First-principles data

| compound | space group | case | theory | calculated band gap in LDA [eV] |
|---|---|---|---|---|
| La2NiGaSi2 | Imm2 | compare: mixture | DFT-LDA | 0.00 |